Crystal	Symmetry	Case	Theory	Remark	Formation energy [eV]
Sc3MgRu2	P4/mmm	neutral point defect V_Sc, Wyckoff site 2g, x = 0, y = 0, z = 0.29, scandium-rich environment	DFT (r2SCAN)	ends as Mg on Sc's site beside a vacancy of Mg	2.0
Ni2In3	P-3m1	neutral point defect V_In, Wyckoff position 2d (1/3, 2/3, 0.65), In-rich conditions	DFT (r2SCAN)	ends as Ni on In's site beside a vacancy of Ni	1.7
Ir5ZnIn2B2	P4/mbm	neutral point defect V_Zn, in the zinc-rich limit	DFT (r2SCAN)	ends as In on Zn's site beside a vacancy of In	0.7
Sc5Rh2In4	Pbam	neutral point defect V_In, In-rich environment, lattice site 4h, frac. coords 0.2 0.57 0.5	DFT (r2SCAN)	ends as Rh on In's site beside a vacancy of Rh	1.9
Fe4Al3B2	P4/mmm	neutral point defect V_Al, 4o site (0.16, 0.5, 0.5), Al-rich limit	DFT (r2SCAN)	ends as Fe on Al's site beside a vacancy of Fe	2.1
LaMgGa	P-62m	neutral point defect V_La, in the lanthanum-rich limit	DFT (r2SCAN)	ends as Mg on La's site beside a vacancy of Mg	2.8
InSiS3	P-31m	neutral point defect V_In, in the indium-rich limit	r²SCAN+rVV10	ends as another defect, in which one Si atom has moved into the empty site	3.8
ordered Hf0.5Zr0.5Au	P4mm	neutral point defect V_Hf, in the hafnium-rich limit	DFT (r2SCAN)	ends as Au on Hf's site, 3.3 Å from a vacancy of Au	3.1
W2FeB2	P4/mbm	neutral point defect V_W, in the tungsten-rich limit	DFT (r2SCAN)	-	2.4
SrNi4Sn2	I4/mcm	neutral point defect V_Sn, in the tin-rich limit	DFT (r2SCAN)	ends as Ni on Sn's site, 4.2 Å from a vacancy of Ni	2.2
La2HfIn9	P4/mmm	neutral point defect V_La, in the lanthanum-rich limit	DFT (r2SCAN)	ends as Hf on La's site, 4.5 Å from a vacancy of Hf	2.5
Zr2V2C3	C2/m	neutral point defect v_Zr, in the zirconium-rich limit	DFT (r2SCAN)	ends as V on Zr's site, 4.4 Å from a vacancy of V	5.7